Simulation summary

When Ta₂CoAl₃ (R-3m) is calculated with EAM (force field) (remark: doubtful: it relaxed to a cell whose proportions differ from the given one's by over 8%), the elastic constant C44 is 34.59 GPa, the Poisson's ratio (Hill average) is 0.368, the longitudinal speed of sound in a polycrystal is 4.489 km/s, the transverse speed of sound in a polycrystal is 2.050 km/s and the elastic Debye temperature is 273.1 K.
We ran DFT-PBEsol on Na₃YP₂O₈ (C2/m) and found that its bulk modulus is 64 GPa.
When Li2SrS2 (P-3m1) is calculated with evGW0@PBEsol, the calculated band gap is 5.01 eV.
When Cd₂HgS₂Te (Imm2) is calculated with Stillinger-Weber (force field), the volume is 27.6 Å³/atom.